First-principles data

Task: estimate the scalar-relativistic Hartree-Fock result for an isolated pair of neutral H and Nb atoms (lowest electronic state found, spin-unrestricted) (remark: unlike r2SCAN's).
Answer: net number of unpaired spins (0.4 Å apart) 6

Q: What does scalar-relativistic r²SCAN give for a pair of neutral Ti and Cr atoms in vacuum (lowest electronic state found, relative to the separated-atom limit) (remark: not checked against measurements; r2SCAN's free Ti atom has a configuration that isn't the lowest in CCSD(T))?
A: The interaction energy (1.4 Å apart) is 3.280 eV, the interaction energy (1.5 Å apart) is 0.894 eV, the interaction energy (1.6 Å apart) is -0.074 eV and the interaction energy (1.8 Å apart) is -0.741 eV.

Task: estimate the transition-state theory on r²SCAN+rVV10 result for pinacolborane adsorbed on clean copper (111) surface (A = 0.88 nm², P = 10 Pa).
Answer: log10 of the equilibrium fractional coverage by the intact molecule, ignoring reactions (250 °C) -6.0

Task: estimate the LAK on r²SCAN geometries result for an O atom (of a hydroxyl; neighbours Ga at 1.89 Å (which has 4 O), In at 2.17 Å (6 O); H at 0.994 Å; 0.99 Å from the defect) at interstitial H (charge +1; as a hydroxyl; nearest metals Ga at 2.4 Å, In at 2.5 Å, Ga at 2.7 Å, Ga at 2.8 Å and In at 3.2 Å) in amorphous In-Ga-Zn-O (In:Ga:Zn = 2:2:1) (remark: such values missed their lab check; a learned potential made the glass; the sign means little, as η is near 1).
Answer: quadrupole coupling C_Q of ¹⁷O -5.26 MHz and field-gradient asymmetry η 0.92

Task: estimate the HSE06 on r²SCAN+rVV10 geometries result for HfO2:Ti (Pca2₁, Ti on 9.38% of cation sites) (zero stress, one Hf29Ti3O64 special quasirandom structure (SQS)) (remark: not checked against measurements).
Answer: computed band gap (counting any defect levels) 4.65 eV

Q: What does LAK on r²SCAN geometries give for an O atom (bonded to 3 In and 1 Zn; 3.49 Å from the defect) (the higher in coupling of 2 such) at an O vacancy (charge 0; the missing O was bonded to 1 In and 3 Zn; nearest metals Zn at 1.5 Å, Zn at 1.7 Å, Zn at 1.7 Å, Zn at 2.7 Å and In at 3.0 Å) in amorphous indium-zinc oxide (1:1 In:Zn) (remark: such values missed their lab check; a learned potential made the glass; it may ionize in a larger cell; includes a lasting rearrangement of the glass; the sign means little, as η is near 1)?
A: The quadrupole coupling C_Q of ¹⁷O is -2.57 MHz.

Task: estimate the DFT-HSE06 result for a vacancy of Mo in free-standing monolayer MoSSe (Janus 2H) (remark: may be a broken-symmetry spin state; such sites, shapes and spins missed their lab check).
Answer: net spin moment (charge +1) 1 μB

Q: What does B3LYP-D4/C-PCM with 12 explicit outer waters give for aqueous-phase [Cu(N2H4)(H2O)5]2+ (octahedral, doublet, ligand bound by 1 amine N; ligand, in any protonation state: hydrazine)?
A: The mean bond length from Cu to the ligand's amine N is 2.029 Å, the mean bond length from Cu to water is 2.203 Å, the number of hydrogen bonds donated to the outer waters is 9 and the number of hydrogen bonds accepted from the outer waters is 4.

Q: What does ωB97M-V//ωB97X-D3(BJ) give for the vapor-phase ligand metathesis of Nb(CH3)3Cl2 with Al(CH3)3 giving Nb(CH3)4Cl and Al(CH3)2Cl (remark: not checked against measurements)?
A: The reaction enthalpy at 298 K is 12.3 kJ/mol, the Gibbs energy of reaction at 100 °C and 1 bar is 13.9 kJ/mol, the Gibbs energy of reaction at 200 °C and 1 bar is 13.4 kJ/mol, the Gibbs energy of reaction at 300 °C and 1 bar is 12.6 kJ/mol and the Gibbs energy of reaction at 400 °C and 1 bar is 11.7 kJ/mol.

Q: What does HSE06 ΔSCF on r²SCAN+rVV10 geometries give for a surface O atom (bonded to H and Si, and to Mg of the adsorbate; donating an H bond to Cl; level with the adsorbate-free surface's top heavy atom; one of 2 alike) beside the adsorbed product of the step Mg-O-H* + HfCl4 → Mg-O-HfCl3* + HCl (earlier: MgCp2 binds at O-H and loses Cp as CpH, then H2O replaces the grafted group's Cp with OH, releasing CpH) on α-cristobalite SiO2(101) slab with single (Q3) silanols at a coverage of 4.9 nm⁻² (0.61 nm⁻² coverage) (remark: its lab check passed, but had no case like this; the product may have lower forms)?
A: The core-level O 1s binding energy (from the vacuum level of the adsorbate-free surface, calibrated to one measured line) is 539.10 eV and the core-level O 1s binding-energy shift (relative to the substrate's own line) is 1.15 eV.

Task: estimate the B2GP-PLYP-D3(BJ)//ωB97X-D3(BJ) result for the gas-phase ion-pair formation e⁻ + IrBr(CO) → Ir(CO)⁺ + Br⁻ + e⁻ (remark: not checked against measurements).
Answer: thermochemical threshold energy at 0 K 8.28 eV

Task: estimate the DFT-HSE06 result for an O atom (bonded to 2 Si at 1.61 to 1.62 Å with an angle of 144°; 2.0 Å into the amorphous SiO2 from the interface) in a stack of SiO2-covered Si(001) (model #2) (remark: one small model of the interface).
Answer: intrinsic-atomic-orbital (IAO) charge of O (ground state) -0.92 e

Q: What does LC-ωPBE-D3(BJ)/SMD//B3LYP-D4 give for the aqueous reaction H2O + [P(O)2(OH)(OP(O)(OH)2)]⁻ → H3PO4 + [P(O)2(OH)2]⁻ (un-ionized molecules at 1 M in pure water, without explicit solvation) (remark: checked against only a few measurements)?
A: The Gibbs energy of reaction at 25 °C is 2.4 kJ/mol.

Q: What does transition-state theory on r²SCAN+rVV10 give for tetrakis(dimethylamido)hafnium adsorbed on a full inhibitor layer of ethanol (bound by EtOH → C2H5O* + ½ H2; 4.2 per nm²) on clean platinum (111) surface (A = 1.67 nm², P = 10 Pa) (remark: not checked against measurements; the reference layer relaxed to a lower form; with estimated vibrations)?
A: The log10 of the equilibrium fractional coverage by the intact molecule, ignoring reactions (250 °C) is -12.6.

Task: estimate the RPBE ΔSCF on r²SCAN+rVV10 geometries result for a surface Al atom (bonded to 6 Ru and 3 Al, and to Cl of the adsorbate; level with the adsorbate-free surface's top heavy atom; one of 2 alike) beside reacted SiMe2Cl2 (split into C2H6Si (on Ru) and 2 × Cl (on Al and Ru)) on bare RuAl (110) substrate (1.00 nm⁻² coverage) (remark: its lab check passed, but had no case like this; other products may be lower).
Answer: core-level Al 2p3/2 binding-energy shift (relative to the substrate's own line) 0.59 eV

Q: What does DFT-PBEsol give for the band of the Si-H stretch of SiH bonded to three Si (2 modes per cell) at the reacting site before the step SiH2Cl2(g) → SiH2Cl* + Cl* (at two bonded surface atoms (bare Si and bare Si)) on otherwise H-covered Si(110) (1.3 nm² cell) (remark: not checked against measurements)?
A: The infrared intensity (per cell, field normal to the surface) is 14 km/mol.

Task: estimate the r²SCAN+rVV10 result for single Ti adatom on a free-standing pristine 1H-WS2 monolayer (at its adsorption site).
Answer: Bader charge of Ti 1.08 e, Hirshfeld moment of Ti 2.27 μB, net spin moment 4 μB, shortest Ti-S distance 2.37 Å and shortest Ti-W distance 3.03 Å

Q: What does DFT-HSE06 give for interstitial carbon near the interfaces of SiO2 on the polar basal faces of 4H-SiC (0.5 Å into the 4H-SiC from interface 1, the Si face, (0001), of 4H-SiC against SiO2, bonded to 2 C + 1 Si at charge +2, bonded to 1 C + 3 Si at charge -2, Fermi level at the VBM of 4H-SiC, against graphite) (remark: one site in one model; its depth differs with its charge; not checked against measurements)?
A: The formation energy (charge -2) is 10.79 eV.

Task: estimate the PBE0-D3(BJ)/SMD//B3LYP-D4 result for the aqueous cleavage of the Ge-Cl bond of Ge(OH)3-Cl by HF (3 further explicit waters, etchant at 1 mol/L, associative path) (remark: this method missed its lab check).
Answer: Gibbs energy of the reactant complex relative to the separated reactants (25 °C) 13.6 kJ/mol, Gibbs energy of the first transition state relative to the separated reactants (Ge-F forms and H transfer, 25 °C) 34.4 kJ/mol, Gibbs energy of the first intermediate relative to the separated reactants (adduct, 25 °C) 10.1 kJ/mol, Gibbs energy of the second transition state relative to the separated reactants (H transfer, 25 °C) 12.1 kJ/mol, Gibbs energy of the second intermediate relative to the separated reactants (adduct, 25 °C) 11.2 kJ/mol and Gibbs energy of the product complex relative to the separated reactants (25 °C) 13.7 kJ/mol

Q: What does r²SCAN+rVV10//rev-vdW-DF2 give for Cu(acac)2 adsorbed on Al-terminated θ-CuAl2(001) precovered with 5.5 CH3 per nm² (1.83 nm² cell, acac: acetylacetonate) (remark: the same calculation in rev-vdW-DF2 missed its lab check on clean surfaces; a bond is so stretched that an adsorbate may be little more than its pieces; the layer rearranges into a higher form than its reference, and a lower one may exist)?
A: The adsorption energy (negative if bound) is -3.71 eV.

Q: What does scalar-relativistic PBE0 give for a pair of neutral Co and Ag atoms in vacuum (lowest electronic state found, relative to the separated-atom limit) (remark: not checked against measurements)?
A: The interaction energy (0.7 Å apart) is 575.9 eV, the interaction energy (0.8 Å apart) is 338.1 eV, the interaction energy (0.9 Å apart) is 208.6 eV, the interaction energy (1 Å apart) is 132.4 eV, the interaction energy (1.1 Å apart) is 84.95 eV and the interaction energy (1.2 Å apart) is 54.65 eV.

Task: estimate the RPBE//rev-vdW-DF2 result for the loss of one H atom from adsorbed CH3CCCCH3 to the Co/Si-terminated CoSi2(110) surface, leaving CH3CCCCH2* and H*.
Answer: activation barrier from the adsorbed reactant 0.95 eV

Q: What does r²SCAN ΔSCF give for the F-F pair (F_i–F_i) in alpha-gallium mononitride (charge -2, atom: Ga with 2 F at 1.91 Å and 3 N at 1.96 to 1.97 Å, 1.9 Å from the defect) (remark: such values missed their lab check, which had only other elements)?
A: The core-level Ga 2p binding-energy shift (relative to the perfect crystal) is -0.45 eV, the initial-state part of the Ga 2p shift (relative to the perfect crystal) is -0.68 eV and the final-state (screening) part of the Ga 2p shift (relative to the perfect crystal) is 0.23 eV.

Task: estimate the DFT-PBEsol result for brookite TiO2 with 7 Ge for Ti in 8 formula units (one quasi-random cell, stress-free) (remark: the same calculation in r2SCAN+rVV10 missed its lab check; these methods wrongly put other TiO2 phases below rutile; the brookite cell's phonons weren't tested).
Answer: energy relative to the rutile phase 128.2 meV per formula unit

Task: estimate the optB88-vdW on rev-vdW-DF2 geometries result for an ordered monolayer of the sulfonic acid C8H18O3S (R-SO3H → RSO3* + H*, R = octyl, H* on a surface anion) on uncoated Cu2O(111) substrate (Γ = 4.84 molecules nm⁻², 3/cell) (remark: this kind of calculation missed its lab check; such changes were mostly too negative; a non-stoichiometric surface may be more stable; not every molecule is bonded to the surface; protons moved, so the layer isn't quite the equation's product; includes a rearrangement of the surface).
Answer: change in work function on coating (the step in the vacuum level, with no band bending) -0.64 eV

Q: What does transition-state theory on r²SCAN+rVV10 give for the reaction O-H* + HfCp(NMe2)3 → O-Hf(C5H5)(NMe2)2* + HNMe2 (HfCp(NMe2)3 = (cyclopentadienyl)tris(dimethylamido)hafnium) at a full inhibitor layer of isopropanol (bound by iPrOH + OH* → C3H7O* + H2O; 5.0 per nm²), less one molecule per cell, on amorphous HfO2 with 6.7 OH per nm² (1.19 nm² cell, gas at 10 Pa) (remark: not checked against measurements; from a constrained structure, not a true saddle; one patch of a glass that a learned potential made; with estimated vibrations)?
A: The log10 of the prefactor of the reaction from the adsorbed state in s⁻¹ (250 °C) is 8.1 and the log10 of the rate constant of the reaction from the adsorbed state in s⁻¹ (250 °C) is -32.3.

Task: estimate the r²SCAN+rVV10 result for an adatom of Au on free-standing puckered monolayer SnSe (remark: not checked against measurements).
Answer: formation energy when neutral (from fcc Au) 1.83 eV

Task: estimate the ωB97M-V/SMD//B3LYP-D4 result for the first transition state for Ga–As bond cleavage in Ga(OH)2(H2O)-AsH2 (GaAs cluster model) by H3PO4 in water (6 further explicit waters, etchant at 1 mol/L, a path on which the metal first binds the new group; at this point: Ga-O forms).
Answer: Ga-As Wiberg bond order (bond to the leaving group) 1.02, intrinsic atomic orbital charge on the central Ga 1.02 e, intrinsic atomic orbital charge on the leaving As -0.08 e and Ga-O Wiberg bond order (forming bond) 0.16

Q: What does HSE06 on r²SCAN geometries give for an O atom (bonded to 2 In and 1 Ga; to 1 In and 2 Ga without the defect; 2.09 Å from the defect) at an O vacancy (charge +2; the missing O was bonded to 1 In and 2 Ga; nearest metals In at 2.1 Å, Ga at 2.6 Å, Ga at 2.7 Å, Ga at 2.8 Å and Zn at 3.0 Å) in am-InGaZnO4 (remark: such values missed their lab check; a learned potential made the glass; includes a lasting rearrangement of the glass)?
A: The quadrupole coupling C_Q of ¹⁷O is 5.92 MHz.

Task: estimate the r²SCAN+rVV10 result for Y_Hf–V_O complex at the 180° (100) domain wall in orthorhombic Pca2_1 Hf0.5Zr0.5O2 (tetragonal pattern inverted, polar layers in registry, alternating-layer cation order along c, q = +1, defect sites (0, 0, 0) and (0.25, -0.25, -0.25) in the nonpolar reference cell, 3-coordinate O site, 1 complex per 51 Å² of DW) (remark: not checked against measurements; the defect changes its form as the wall passes; uncorrected for its images' field, which can attract the wall).
Answer: size of its energy difference between the two domains 0.155 eV

Task: estimate the ωB97X-D3(BJ) result for gaseous SiH(OMe)2 (name: hydridodimethoxosilicon).
Answer: zero-point energy 2.539 eV

Task: estimate the r²SCAN+rVV10 result for H2O adsorbed on a full inhibitor layer of aniline (bound by aniline → C6H6N* + ½ H2; 2.0 per nm²) on clean cobalt (0001) surface (1.47 nm² supercell) (remark: this method missed its lab check on layers' densities and losses; includes a rearrangement of the surface).
Answer: molecular adsorption energy (negative if bound) -0.82 eV